Calculated properties

[HSE06@PBE] HfGeO4 (Cmmm), (100) surface, 9.7 Å film: EA = 6.5 eV
[r²SCAN+D3(BJ)] Ag2CO3 (P21/m), (001) surface, 4.9 Å film: EA = 4.1 eV
[r2SCAN] NaLuS2 (R-3m), (11-20) surface, 5.8 Å film: EA = 2.6 eV
[rev-vdW-DF2] TaNbAsP (010) surface (Imm2, orthorhombic), d_slab = 3.4 Å: EA = 5.0 eV
[RPBE] CdZnSe2 (11-20) surface (R3m, rhombohedral), d_slab = 16.8 Å: EA = 4.3 eV
[PBEsol] alpha-LiAlO2 (11-20) surface, d_slab = 4.2 Å: EA = 2.8 eV
[PBE] HfSnO4 (010) surface (P21/c, monoclinic), d_slab = 9.6 Å: EA = 5.2 eV
[HSE06@PBE] PbSnS2 (010) surface (Amm2, orthorhombic), d_slab = 8.2 Å: EA = 3.9 eV
[PBE] Ge2N2O (Cmc21), (010) surface, 8.8 Å film: EA = 4.9 eV
[PBE] InSbTe3, 2D slab: EA = 5.0 eV
[PBE] HfTiO4 (100) surface (Pmn21, orthorhombic), d_slab = 5.8 Å: EA = 3.4 eV
[HSE06@PBE] wurtzite MgTe (10-10) surface, d_slab = 8.0 Å: EA = 3.1 eV
[rev-vdW-DF2] HfZr3S2Se4Te2, 2D slab (remark: doubtful): EA = 5.0 eV
[r²SCAN+D3(BJ)] berndtite (SnS2) (P-3m1, trigonal), 2D slab, 2 monolayers: EA = 5.2 eV [measured: SnS2 (P-3m1): electron affinity = 4.2 eV]
[r²SCAN+rVV10] ZrTiO4 (001) surface (P21, monoclinic), d_slab = 5.1 Å: EA = 1.7 eV
[HSE06@PBE] GaBP2 (P3m1), (11-20) surface, 5.3 Å film: EA = 5.0 eV
[rev-vdW-DF2] CrPS4 (C2/m), sheet, 1 layer: EA = 5.2 eV
[revPBE] Sb2Te3, 2D slab: EA = 4.0 eV
[HSE06@PBE] stishovite (SiO2) (P42/mnm, tetragonal), (001)-oriented surface, d_slab = 6.7 Å: EA = 4.0 eV [measured: SiO2 (phase not stated): electron affinity = 0.9 eV]
[PBEsol] ScAlN2 (11-20) surface (R-3m, rhombohedral), d_slab = 6.1 Å: EA = 2.7 eV
[PBE] marcasite-type OsP2 (010) surface (Pnnm, orthorhombic), d_slab = 8.8 Å: EA = 5.1 eV
[PBE] ZrHfO4 (100) surface (I-4m2, tetragonal), d_slab = 6.0 Å: EA = 2.8 eV
[PBEsol+D3(BJ)] Ga3AsSb2 (010) surface (Imm2, orthorhombic), d_slab = 6.4 Å: EA = 4.6 eV
[HSE03] Ga3AsN2 (Cmc21), (010) surface, 8.9 Å film: EA = 3.7 eV
[HSE06@PBE] ZnS, (10-10) film, about 10 Å thick, with Se for the outermost S: EA = 3.5 eV
[PBEsol] Si2GeSn (R3m), (11-20) surface, 4.1 Å film, hydrogen-capped: EA = 3.1 eV
[LDA] beta-PbO (Pbcm, orthorhombic), 2D slab, 3 monolayers: EA = 2.9 eV
[HSE06@PBE] fluorite CdF2 (111) surface, d_slab = 15.8 Å: EA = 4.9 eV [measured: CdF2 (fluorite, Fm-3m): electron affinity = 4 eV (single crystal, photoemission yield)]
[HSE06] MgGeAs2 (I-42d), (110) surface, 6.3 Å film: EA = 4.6 eV
[r²SCAN+rVV10] HfZrSe4 (C2/m, monoclinic), 2D slab, 2 monolayers: EA = 5.2 eV
[LDA] CuI (P3m1, trigonal), 2D slab, 3 monolayers: EA = 3.1 eV [measured: CuI (F-43m): electron affinity = 2.1 eV]
[PBE] PdF2-type MgF2 (001) surface, d_slab = 10.0 Å: EA = 2.8 eV